First-principles data

1. MoCu3 (space group Pmmn), on the lattice of MoNi3: DFT (PBEsol) N(E) within ~0.2 eV of EF 0.845 states/eV per atom
2. tetragonal Cs₄TlBr₅ (space group I4): HSE06 hybrid DFT theoretical smallest valence-to-conduction band gap at the same k-point 4.867 eV
3. tetragonal ZrAg₂ (space group I4/mmm): PET-OMAD-S (machine-learned potential) formation energy -0.09 eV/atom
4. triclinic ordered InSe₂.₅S₀.₅ (space group P1): r²SCAN+D3(BJ) (remark: doubtful) hole effective mass (harmonic mean over directions) 0.933 m_e